O4TiV (Pmc21) | DFT (PBEsol) (remark: without LO-TO splitting) | highest optical phonon frequency at Γ: 762 1/cm
MgPbSe2 (P4/mmm) | MACE-MPA-0 (machine-learned potential) (remark: without LO-TO splitting) | highest optical phonon frequency at Γ: 198 1/cm